Compound  Case  Method  Remark  Switching barrier [meV per formula unit]
wurtzite AlN with B on 4.17% of the cation sites  (0001) film at +3% biaxial strain, one quasi-random Al46B2N48 cell, lowest unconstrained path found for polarization reversal in 48 formula units  r2SCAN  not checked against measurements  72.4